PBEsol gives SrYAl2Ga2 (Imm2, No. 44) a bulk modulus of 66 GPa.
PET-MAD-S 1.6 (machine-learned potential) predicts that GaB4As4Sb (Imm2, No. 44) has a bulk modulus of 109 GPa.
MACE-MPA-0 (machine-learned potential) gives Ni3Cu2Ge (Cmmm) a bulk modulus of 164 GPa.
PBEsol predicts that Ag2La3In (P4/mmm, No. 123) has a bulk modulus of 56 GPa.
PBEsol gives SrPdAuAg (I-4m2, No. 119) a bulk modulus of 82 GPa.
MACE-MPA-0 (machine-learned potential) gives BaFeZnF6 (P312) a bulk modulus of 52 GPa.
PBEsol predicts that MgCdSeTe (R3m, No. 160) has a bulk modulus of 42 GPa.
HSE06 gives Ta2CrCo (Fm-3m, No. 225) a bulk modulus of 219 GPa.
PET-OMat-S (machine-learned potential) predicts that TiInSb (P4/nmm, No. 129) has a bulk modulus of 76 GPa.
PET-MAD-S 1.6 (machine-learned potential) predicts that Ag5BiF8 (C2/m, No. 12) has a bulk modulus of 41 GPa.
PBEsol gives LaFe2SiP (I4mm) a bulk modulus of 131 GPa.
PET-MAD-S 1.6 (machine-learned potential) predicts that CsK2Na2H5 (C2/m, No. 12) has a bulk modulus of 12 GPa.
PBEsol gives CdZn4Te5 (Imm2, No. 44) a bulk modulus of 48 GPa.
MACE-MPA-0 (machine-learned potential) gives Ca2WO5 (C2/c, No. 15) a bulk modulus of 78 GPa.
HSE06+D3(BJ) predicts that TiPtS2Se2 (P-3m1, No. 164) has a bulk modulus of 51 GPa.
PBEsol gives AlInSiS (Cc) a bulk modulus of 60 GPa.
PET-OMat-S (machine-learned potential) gives Pb2Si (I-4m2, No. 119) a bulk modulus of 36 GPa.
PET-OMat-S (machine-learned potential) gives LaGaAl (Amm2, No. 38) a bulk modulus of 63 GPa.
HSE06 gives ZrMgSi (P-6m2, No. 187) a bulk modulus of 99 GPa.
PET-OMat-S (machine-learned potential) predicts that Sn2Si5Ge (Pm, No. 6) has a bulk modulus of 65 GPa.
PET-OMat-S (machine-learned potential) predicts that AgCuZnSiTe3Se (P1, No. 1) has a bulk modulus of 47 GPa.
PBEsol gives FeCo2Mg4 (I4/mmm, No. 139) a bulk modulus of 63 GPa.
PET-OMAD-S (machine-learned potential) gives Zr2PtIrSi2 (Pmn2_1, No. 31) a bulk modulus of 186 GPa.
PBEsol predicts that Zr2S (P6_3/mmc, No. 194) has a bulk modulus of 129 GPa.
PBEsol predicts that Au2HgGeS2Se2 (C2, No. 5) has a bulk modulus of 18 GPa.
MACE-MPA-0 (machine-learned potential) predicts that ScFe4Au (F-43m, No. 216) has a bulk modulus of 149 GPa.
PBEsol gives Na2YBiTeSe3 (Pm) a bulk modulus of 36 GPa.
PBEsol predicts that ScHfZnIn (P4mm, No. 99) has a bulk modulus of 95 GPa.
PBEsol gives Pt3Ni2Au (P4/mmm) a bulk modulus of 240 GPa.
PBEsol+U+D3(BJ)-ATM gives VSbO5 (P4/nmm, No. 129) (remark: doubtful: it relaxed to a cell whose proportions differ from the given one's by over 8%) a bulk modulus of 67 GPa.
PET-OMAD-S (machine-learned potential) predicts that CaMg (Cmmm, No. 65) has a bulk modulus of 25 GPa.
PBEsol gives NaTl4Br3I2 (C2/m) a bulk modulus of 16 GPa.